compound & space group & case & method & remark & result & lab value \\
\hline
ZnMn2Se4 & Fd-3m & - & DFT (LDA) & - & net magnetic moment μ 1.06 μB per atom & - \\
InGaSe2 & P4/mmm & +1.5% biaxial strain in the (001) plane & PET-OMAD-S (machine-learned potential) & - & atomic volume 22.8 Å3/atom & - \\
NbCo2 & Fd-3m & - & DFT (LDA) & doubtful: it includes the strain energy of another functional's geometry & formation energy per atom -0.25 eV/atom & formation enthalpy = -0.198 eV/atom (298 K) \\
3C-SiC & F-43m & -3% biaxial strain in the (110) plane & DFT-PBEsol & - & ΔE vs. the undeformed cell 34.23 meV/atom; direction-averaged in-plane stress σ_ip (positive for tension) -18.29 GPa & - \\
θ-Al2Cu & I4/mcm & at 6 GPa & r2SCAN+D4 & - & computed band gap E_g 0.00 eV & Al2Cu (Al2Cu type, I4/mcm) at ambient pressure: band gap = 0 eV (a metal, no gap) \\
B1 lithium chloride & - & (110) plane strained biaxially by +1% & PET-OMAD-S (machine-learned potential) & - & ΔE vs. the undeformed cell 0.727 meV/atom; direction-averaged in-plane stress σ_ip (positive for tension) 0.696 GPa & - \\
Mg2CdZn3O6 & R3 & uniaxial [0001] strain of +2.4% & PET-OMat-S (machine-learned potential) & - & lowest zone-center optical phonon frequency (negative if imaginary) 82.98 1/cm & - \\
cubic SrF2 & Fm-3m & +0.5% biaxial strain in the (001) plane & PBE+D3(BJ) & - & average electron effective mass 0.52 m_0 & - \\
gamma-TiAl & P4/mmm & - & MACE-MPA-0 (machine-learned potential) & - & atomic volume 16.1 Å3/atom & - \\
Au4Ag5In3 & P3m1 & - & vdW-DF-cx & doubtful & density of states within about 0.4 eV of the Fermi energy 0.258 states/eV per atom & - \\
SiGe5N8 & Pm & - & HSE06@PBE & - & computed minimum direct energy gap 4.122 eV & - \\
MgZnW2O8 & P2 & - & DFT-r2SCAN & doubtful: it includes the strain energy of another functional's geometry & formation energy per atom -2.41 eV/atom & - \\
rock-salt CsBr & Fm-3m & at 1 GPa & DFT-PBEsol & - & computed band gap E_g 4.49 eV & CsBr (Pm-3m) at ambient pressure: band gap = 7.3 eV \\
A-type Y2O3 & P-3m1 & -0.5% biaxial strain in the (0001) plane & DFT-PBE & - & a-axis lattice constant 3.650 Å; cell parameter along the c axis 5.929 Å; density ρ 5.483 g/cm3; avg. NN distance r_NN 2.272 Å; shortest center-to-vertex distance in the Y coordination polyhedron 2.196 Å; longest Y bond length in the first coordination shell 2.575 Å & unstrained Y2O3 (cubic, Ia-3): density = 5.03 g/cm³ (theoretical density) \\
MgSn2Zn5Te8 & P3m1 & - & DFT-PBEsol & - & harmonic mean of the directional hole effective masses 0.456 m_0 & - \\
GeSc2Se2Te2 & Pmm2 & - & PET-OMAD-S (machine-learned potential) & - & atomic volume 25.5 Å3/atom & - \\